Simulation summary

According to GGA-PBEsol, orthorhombic Ti2Ag (Cmcm) has a density of states within about 0.4 eV of the Fermi level of 1.349 states/eV per atom, a spin polarisation near the Fermi level of 2.18 %, a largest spin moment on one atom of 0.290 μB and an energy relative to the I4/mmm order of 136.8 meV/atom.